Simulation summary

wurtzite AlN [P63mc], B on Al's site next to S on N's site, charge +1, atom: B with 3 N at 1.60 Å and 1 S at 2.06 Å, part of the defect by PBEsol ΔSCF on r2SCAN geometries (remark: such values missed their lab check, which had only other elements) → ΔE_B(B 1s) relative to B_Al (q = 0) 0.47 eV
α-cristobalite SiO2(101) with 4.9 single silanols per nm², B atom (in a molecule with no bond to the surface; bonded to 3 O) of intact adsorbed B(OEt)3, coverage 0.61 per nm² by HSE06 ΔSCF on r2SCAN+rVV10 geometries (remark: not checked against measurements) → core-level B 1s binding-energy shift (relative to B bonded to 3 O in gaseous B(OEt)3) 0.97 eV